Calculated properties

crystal; symmetry; functional; result
Ba2MgIn3; Fmmm; r2SCAN; "unscreened plasma energy of the conduction electrons 2.10 eV; minimum unscreened plasma energy over polarizations 1.82 eV; lowest bulk plasmon energy 9.81 eV; −ε1/ε2 at 633 nm 0.35; solar absorptance of an opaque sample 44 %; visible light transmittance of a 10 nm film 36 %"
hexagonal Ca2Mg2GeSi; P-6m2; r2SCAN; "unscreened plasma energy of the conduction electrons 2.01 eV; minimum unscreened plasma energy over polarizations 1.92 eV; lowest bulk plasmon energy 12.90 eV; onset of interband transitions 0.57 eV; solar absorptance of an opaque sample 51 %; visible light transmittance of a 10 nm film 16 %"
TaNb2AlB8; P6/mmm; r2SCAN; "unscreened plasma energy of the conduction electrons 5.77 eV; minimum unscreened plasma energy over polarizations 4.75 eV; lowest bulk plasmon energy 23.64 eV; −ε1/ε2 at 633 nm 0.28; solar absorptance of an opaque sample 36 %; visible light transmittance of a 10 nm film 23 %"
LiIrGe; P4/nmm; r2SCAN; "unscreened plasma energy of the conduction electrons 3.24 eV; minimum unscreened plasma energy over polarizations 1.81 eV; lowest bulk plasmon energy 17.62 eV; solar absorptance of an opaque sample 55 %; visible light transmittance of a 10 nm film 20 %; spectral width of the indefinite-permittivity range 0.08 eV"
Zr12Zn3Al; P4/mmm; r2SCAN; "unscreened plasma energy of the conduction electrons 3.18 eV; lowest bulk plasmon energy 16.15 eV; −ε1/ε2 at 633 nm 0.20; solar absorptance of an opaque sample 37 %; visible light transmittance of a 10 nm film 22 %; spectral width of the indefinite-permittivity range 0.00 eV"
B2 HoHg; -; r2SCAN; "unscreened plasma energy of the conduction electrons 4.92 eV; lowest bulk plasmon energy 7.40 eV; solar absorptance of an opaque sample 45 %; visible light transmittance of a 10 nm film 27 %; average imaginary part of the interband relative permittivity (800–2500 nm) 16"
cubic ZrGe; Fm-3m; r2SCAN; "unscreened plasma energy of the conduction electrons 2.71 eV; lowest bulk plasmon energy 7.27 eV; solar absorptance of an opaque sample 47 %; visible light transmittance of a 10 nm film 25 %; average imaginary part of the interband relative permittivity (800–2500 nm) 30"
monoclinic Rh3Zn; C2/m; r2SCAN; "unscreened plasma energy of the conduction electrons 5.76 eV; minimum unscreened plasma energy over polarizations 3.72 eV; lowest bulk plasmon energy 23.62 eV; −ε1/ε2 at 633 nm 0.56; solar absorptance of an opaque sample 26 %; visible light transmittance of a 10 nm film 14 %"